Calculated properties

We ran r2SCAN+rVV10 on SiAs4Se8 (F-43m) and found that its volume is 25 Å³/atom.
We ran r2SCAN+rVV10 on Sr3CaS4 (Cmmm) and found that its volume is 26 Å³/atom.